Calculated properties

Crystal  Symmetry  System  Functional  Remark  Result
clean (110) surface of RuAl  -  Cl atom (bonded to Si, and to Ru of the surface; one of 2 alike) of intact adsorbed SiCl4, coverage 1.00 × 10¹⁴ cm⁻²  r2SCAN on r2SCAN+rVV10 geometries  at best metastable, as a reacted form is lower  Bader atomic charge q(Cl) in the electronic ground state -0.73 e; Bader charge on Cl in the core-hole state, including the charge of the hole -0.16 e; gain in QTAIM electron population of the adsorbate due to the core hole (exaggerates the charge transfer) 0.55
the reaction Al(C2H5)3Cl* + TiCl3* → Al(C2H5)2Cl* + Ti(C2H5)Cl3* on Al-terminated γ-TiAl(110)  -  -  harmonic transition-state theory on RPBE//rev-vdW-DF2  may include the slab's own magnetism; the barrier may be too low, as DFT didn't follow the whole path  lg(k_f/s⁻¹) at 200 °C, site-normalised, unit coverages 5.0; lg(k_f/s⁻¹) at 300 °C, site-normalised, unit coverages 6.3; lg(k_f/s⁻¹) at 400 °C, site-normalised, unit coverages 7.3
amorphous InGaZnO4 with 6.9 OH/nm²  -  reaction O-H* + WF6 → O-WF5* + HF (first ligand exchange), surface cell area 1.16 nm²  RPBE//r2SCAN+rVV10  not checked against measurements; one patch of a glass that a learned potential made  E(separated products, best site found) − E(separated reactants) 0.53 eV
gas-phase reaction WCp(CO)2(NO) → WCp(CO)2 + NO  -  -  a collision-limit estimate on ωB97M(2)//PBE0-D3(BJ)  not checked against measurements; a ground state's spin is unsure  upper limit of log10 k∞ (k∞ in s⁻¹) at 200 °C -26.6; upper limit of log10 k∞ (k∞ in s⁻¹) at 300 °C -18.5; upper limit of log10 k∞ (k∞ in s⁻¹) at 400 °C -12.8
amorphous In-Ga-Zn-O (In:Ga:Zn = 1:1:4)  -  O atom (bonded to 4 Zn; 3.19 Å from the defect) at an O vacancy (charge 0; the missing O was bonded to 2 Ga and 1 Zn; nearest metals Ga at 1.4 Å, Ga at 1.6 Å, Zn at 1.7 Å, Ga at 3.1 Å and Ga at 3.5 Å)  r2SCAN  not checked against measurements; a learned potential made the glass; with the core hole its sign may differ  O 1s XPS binding energy shift (initial-state approximation) referenced to the mean of all O sites in the defect-free film 0.25 eV; initial-state O 1s core-level shift (CLS) from the same atom's binding energy in the pristine structure 0.25 eV
amorphous SiO2 with 4.1 OH/nm²  -  reaction O-H* + Ru(PhEt)(Et-chd) → O-Ru(Et-chd)(PhEt·H)* (Ru(PhEt)(Et-chd) = (1-ethyl-1,4-cyclohexadiene)(ethylbenzene)ruthenium), at a gas pressure of 10 Pa, in a 1.45 nm² simulation cell  transition-state theory on r2SCAN+rVV10  this method missed its lab check on sticking probabilities; a lower path may exist; an approximate top, which may be no true saddle; one patch of a glass that a learned potential made; the adsorbed and transition states count from slightly different forms of the surface; the product can fall back, so it assumes a further step that takes 1 s; the slab has a lower form; with estimated vibrations  base-10 logarithm of the per-site net rate in s⁻¹ at 150 °C, assuming no competing reactions -6.1; base-10 logarithm of the per-site net rate in s⁻¹ at 250 °C, assuming no competing reactions -7.9; base-10 logarithm of the per-site net rate in s⁻¹ at 350 °C, assuming no competing reactions -9.1; base-10 logarithm of the per-site net rate in s⁻¹ at 450 °C, assuming no competing reactions -9.9
wurtzite ZnO  -  Zn-site Ni, charge +1, spin 3/2, about C3v symmetry, nucleus: Ni with 4 O at 1.86 to 1.87 Å, part of the defect and with the most spin  DD-PBE0 on HSE06 geometries  transition-metal guests' couplings missed their lab check; the orbital term is left out, and may be large  b(⁶¹Ni) (A∥ = a_iso + 2b) 1.56 MHz
isolated neutral Rb–Hg atom pair  -  lowest-energy state found, with respect to the isolated atoms  scalar-relativistic MP2  not checked against measurements  interatomic potential energy U(r) at r = 0.5 Å 3484.2 eV; interatomic potential energy U(r) at r = 0.6 Å 1882.7 eV; interatomic potential energy U(r) at r = 0.7 Å 1103.0 eV; interatomic potential energy U(r) at r = 0.8 Å 671.4 eV; interatomic potential energy U(r) at r = 0.9 Å 414.4 eV; interatomic potential energy U(r) at r = 1 Å 260.6 eV
hydroxylated m-HfO2(-111) with terminal and bridging OH coverages of 2.3 and 2.3 nm⁻²  -  surface Hf atom (bonded to 6 O, and to Br of the adsorbate; 1.5 Å below the adsorbate-free surface's top heavy atom) beside the adsorbed product of the step O-HfBr3* + H2O → O-HfBr2(OH)* + HBr (earlier: HfBr4 binds at O-H and loses Br as HBr), coverage 0.76 × 10¹⁴ cm⁻²  PBEsol ΔSCF on r2SCAN+rVV10 geometries  its lab check passed, but had no case like this; its calibration, in a metal, may not carry over; the product may have lower forms; less sure for a transition metal in a compound  Hf 4f7/2 binding energy (referenced to the vacuum level of the adsorbate-free surface, calibrated to one measured line) 21.44 eV
OH-terminated α-Al2O3(1-102) with 4.1 terminal OH nm⁻² and 4.1 bridging OH nm⁻²  -  band of the Al-O stretch of OH bonded to Al (mixed with the motion of the slab's own bonds; 5 modes per cell), 1.2 nm² supercell  PBEsol  -  mean internuclear distance r of the bonds taking part in the stretch 1.811 Å
disordered RuO2 layer on Ru(0001), with 3.8 OH per nm² (a model of ruthenium's native oxide)  -  MoCl5 adsorbed on a full inhibitor layer of (dimethylamino)trimethylsilane (bound by SiMe3(NMe2) + H* → SiC3H9* + C2H7N; 2.5 per nm²), 1.57 nm² surface unit cell  optB88-vdW//r2SCAN+rVV10  not checked against measurements; its electronic state is in doubt; one patch of a glass that a learned potential made  energy of molecular adsorption, with negative values meaning bound -0.82 eV
Al2Ti  No. 65  hop of a host Ti atom into an adjacent Ti vacancy, jump distance 2.99 Å, fractional displacement (0.5, 0.19, 0), cell with a < b  PBEsol + a wind-force scattering model  the same calculation in r2SCAN missed its lab check; not relaxed in its magnetic state; its sign is often wrong in transition metals  electromigration wind-force coefficient K, Z*_wind × ρ, with j parallel to the jump vector (negative = force in the direction of electron flow) -80 μΩ·cm
amorphous indium zinc oxide with an atomic In:Zn ratio of 2:1  -  O atom (bonded to 4 In; 2.85 Å from the defect) at interstitial H (charge -1; as a hydroxyl; nearest metals In at 2.6 Å, Zn at 2.7 Å, In at 2.7 Å, In at 2.7 Å and Zn at 2.8 Å)  HSE06 on r2SCAN geometries  such values missed their lab check; a learned potential made the glass; it may ionize in a larger cell; metals trap two of the electrons, and in HSE06 such forms are almost never as stable as charge +1  ¹⁷O quadrupolar coupling constant C_Q 1.85 MHz
bare CoSi2(111) slab whose topmost trilayer is Si–Co–Si  -  surface Co atom (bonded to 7 Si, and to Si of the adsorbate; 0.5 Å below the adsorbate-free surface's top heavy atom) beside reacted SiH3Cl (split into SiH3 (on Co and Si) and Cl (on Co and Si)), coverage 0.91 × 10¹⁴ cm⁻²  RPBE ΔSCF on r2SCAN+rVV10 geometries  its lab check passed, but had no case like this; other products may be lower  Co 2p3/2 CLS relative to the substrate component 0.28 eV
reaction Me-amd* → CH3NC(CH3)NCH2* + H* on Rh(111)  -  Me-amd: N,N'-dimethylacetamidinate  rev-vdW-DF2  -  breaking C-H bond distance at the TS 1.47 Å; rigid-slab imaginary frequency at the first-order saddle point, given as a positive number 891 cm⁻¹; net charge on the adsorbate at the saddle point (Bader partitioning) -0.25 e; E_ZPE(TS) − E_ZPE(IS) -0.16 eV
Si-Si bond-breaking attack of HF2⁻(aq) on the Si(SiH3)2(OH)-SiH3 cluster model of silicon  -  associative attack at 1 molar etchant, with 2 more water molecules included explicitly  ωB97M-V/SMD//B3LYP-D4  this method missed its lab check; in ωB97M-V/SMD it lies below a neighboring minimum, so is no barrier from that side  G(TS3, H transfer) − G(isolated reactants) at 25 °C 61.9 kJ mol⁻¹